First-principles data

Q: What does r2SCAN+D3(BJ) give for Nb2W2S5Se3 [Pm]?
A: The mean bond length at the Se site for 3-fold coordination is 2.567 Å.

Task: estimate the DFT (PBEsol) result for a neutral vacancy in gray tin (tin) (32-atom supercell, elemental reference states).
Answer: defect formation enthalpy ΔH_f 1.83 eV
In the lab, Sn (I41/amd) shows a vacancy formation energy of 0.51 eV (assignment to single vacancy uncertain).

Q: What does r2SCAN meta-GGA give for the (111) surface of diamond (carbon) (6.2 Å thick hydrogen-passivated film)?
A: The EA is 0.58 eV.

Q: What does SCAN give for MoIr(11-20) surface [P-6m2] (film 6.9 angstroms in thickness)?
A: The work function is 4.41 eV.